{"compound": "Nb₁₂PbSe₁₆", "space_group": "P1̄, no. 2", "method": "r2SCAN+rVV10", "elongation of the equilibrium shape": 1.29, "flatness of the equilibrium shape": 1.04, "share of the equilibrium shape on its main form of face [%]": 17, "mean surface energy of the equilibrium shape [J/m²]": 0.96, "formation energy of a 5 nm particle [eV per atom]": -0.821, "sphericity of the equilibrium shape": 0.93}
{"compound": "Ag₃SiTe₄(101) surface", "space_group": "I4̄2m, no. 121", "method": "r2SCAN+rVV10", "surface energy [J/m2]": 0.4}
{"compound": "AgMg₃Se₄", "space_group": "Pm3̄m, no. 221", "method": "r2SCAN+rVV10", "net magnetic moment [μB/atom]": 0.0}
{"compound": "magnesium thiochromite (MgCr₂S₄)", "space_group": "C2/m, no. 12", "system": "neutral vacancy on the Cr sublattice", "method": "r²SCAN", "change of the net moment by a vacancy [μB]": 1.06}
{"compound": "Al₅Co₂Hf(114) surface", "space_group": "I4/mmm, no. 139", "method": "r²SCAN", "work function [eV]": 4.5}
{"compound": "wurtzite GaN", "space_group": "P63mc", "system": "Cu on Ga's site", "method": "the study of a defect (r2SCAN, against HSE06's band edges)", "defect's formation energy in mid-gap, under the growth that favours it [eV]": 3.98}
{"compound": "Bi₁₆LaO₄₈Sr₇", "space_group": "P3̄1m, no. 162", "method": "HSE06", "formation energy [eV/atom]": -1.3}
{"compound": "Heusler Ni2ZrIn", "space_group": "Fm-3m", "method": "r²SCAN", "density [g/cm³]": 8.70, "energy above competing phases [meV/atom]": -7, "states at Fermi level [per eV per atom]": 0.80}
{"compound": "Ga₇Te₁₀", "space_group": "R32, no. 155", "method": "r²SCAN", "bulk modulus [GPa]": 21}
{"compound": "MoP₂Ru₃(010) surface", "space_group": "Pmn2₁, no. 31", "method": "r²SCAN", "surface energy [J/m2]": 2.6}
{"compound": "La7Ag8ScO16", "space_group": "R-3m", "method": "B3LYP", "formation energy [eV/atom]": -2.5}
{"compound": "AgC₂LaO₆(010) surface", "space_group": "Pmc2₁, no. 26", "method": "r2SCAN+rVV10", "semilocal ionisation energy [eV]": 4.82, "semilocal electron affinity [eV]": 1.97}